Task: estimate the DFT (r2SCAN) result for orthorhombic Pd6Au5Zn (Cmmm).
Answer: formation energy -0.19 eV per atom

Q: What does DFT (r2SCAN) give for La2Cu3Ag (Fmmm)?
A: The reflectance (450 nm) is 45 %, the reflectance (550 nm) is 54 %, the reflectance (633 nm) is 75 % and the reflectance (650 nm) is 77 %.

Q: What does DFT (r2SCAN) give for tetragonal VRuIr2 (P4/mmm)?
A: The interband ε2 (3 eV) is 31 and the interband ε2 (5 eV) is 9.1.

Q: What does hybrid DFT (HSE06) give for rhombohedral MnSi(BO3)2 (R-3)?
A: The sizes of the largest moments within atomic spheres (Mn) is 4.36 μB.

Task: estimate the r2SCAN+rVV10 result for triclinic LiNp2I8 (P-1).
Answer: field gradient Vzz (Li) -0.116 ×10²¹ V/m², field gradient's asymmetry (Li) 0.93, quadrupole coupling size (Li) 0.112 MHz and highest NQR line (Li) 0.064 MHz

Task: estimate the DFT (r2SCAN) result for orthorhombic Al2W3O12.
Answer: bulk modulus 54 GPa

Task: estimate the DFT (r2SCAN) result for tetragonal Rb2KTiOF5 (I4mm).
Answer: energy above hull 0.0 meV/atom, cohesive energy 4.71 eV/atom and density 3.50 g/cm³

Task: estimate the DFT (r2SCAN) result for trigonal BaCuIO6 (P312).
Answer: mean electron effective mass 10.00 electron masses

Q: What does DFT (r2SCAN) give for tetragonal NH4AgCl3 (P-4m2)?
A: The reflectance (450 nm) is 3 %, the reflectance (550 nm) is 18 %, the reflectance (633 nm) is 38 % and the reflectance (650 nm) is 41 %.

Task: estimate the r2SCAN+rVV10 result for monoclinic Ba2BSe4 (P21/m).
Answer: field gradient Vzz (B) 0.67 ×10²¹ V/m², field gradient's asymmetry (B) 0.69, quadrupole coupling size (B) 0.654 MHz and highest NQR line (B) 0.352 MHz

Task: estimate the DFT (r2SCAN) result for monoclinic TbErAc2O6 (P21/c).
Answer: mean electron effective mass 0.37 electron masses

Task: estimate the DFT (r2SCAN) result for KAgCrO4 (P21/m).
Answer: hole mass (along a) 2.8 m_e, hole mass (along b) 14 m_e and hole mass (normal to the ab plane) 37 m_e

Task: estimate the r2SCAN+rVV10 result for C14H10N2O6V (P-1).
Answer: electron mass (at 10° from [1−10]) 5.2 m_e, electron mass (at 22° from [11−1]) 7.9 m_e and electron mass (at 5° from [111]) 48 m_e

Task: estimate the r2SCAN+rVV10 result for orthorhombic ZnMoPoO6 (P21212).
Answer: nearest neighbours (Mo–O) 1.73 Å, nearest neighbours (Zn–O) 2.01 Å and nearest neighbours (Po–O) 2.03 Å

Q: What does r2SCAN with spin–orbit coupling give for rhombohedral Mg2InCr3S8 (R-3m)?
A: The magnetic anisotropy constant is -0.081 MJ/m³ and the magnetic anisotropy energy is -0.046 meV per magnetic atom.

Task: estimate the DFT (r2SCAN) result for orthorhombic YTa2N4 (Cmcm).
Answer: elastic constant (C44) 168 GPa, elastic constant (C55) 146 GPa and elastic constant (C66) 202 GPa

Q: What does DFT (r2SCAN) give for orthorhombic AcZn2AlSi (Imm2)?
A: The field gradient Vzz (Si) is 0.66 ×10²¹ V/m² and the field gradient's asymmetry (Si) is 0.23.

Q: What does hybrid DFT (HSE06) give for monoclinic Ag2Cr2GeS6 (C2/m)?
A: The calculated band gap is 2.06 eV.

Q: What does DFT (r2SCAN) give for tetragonal Sc8GaS4 (I4/m)?
A: The states at the Fermi level is 0.46 per eV per atom.

Task: estimate the DFT (r2SCAN) result for TaFe2B4 (Immm).
Answer: formation energy -0.45 eV per atom

Task: estimate the DFT (r2SCAN) result for orthorhombic GdY2Mg3ZnTl2 (Amm2).
Answer: plasma frequency 2.15 eV, rms Fermi velocity 3.34 ×10⁵ m/s, resistivity times mean free path 40.1 ×10⁻¹⁶ Ω m², lowest plasma frequency 1.33 eV, highest plasma frequency 3.15 eV and resistivity times mean free path along best axis 19.2 ×10⁻¹⁶ Ω m²

Q: What does DFT (r2SCAN) give for cubic CaZn3Sn4O12 (Im-3)?
A: The field gradient Vzz (Ca) is 0.00 ×10²¹ V/m², the field gradient Vzz (Zn) is 17.9 ×10²¹ V/m², the field gradient's asymmetry (Zn) is 0.09, the quadrupole coupling size (Zn) is 52.8 MHz, the highest NQR line (Zn) is 15.8 MHz and the field gradient Vzz (Sn) is -0.92 ×10²¹ V/m².

Q: What does r2SCAN+rVV10 give for monoclinic PbSeCl (C2/m)?
A: The formation energy is -0.90 eV per atom.

Q: What does r2SCAN shifted to the HSE06 gap with spin–orbit coupling give for trigonal Tl3AcAs2O6 (P-3m1)?
A: The onset of direct absorption at 1 per μm is 3.44 eV, the calculated onset above band gap is 0.11 eV, the onset of direct absorption at 10 per μm is 3.69 eV, the direct absorption at 589 nm is 0.00 per μm and the efficiency of an ideal solar cell 0.5 μm thick by direct absorption is 1.4 %.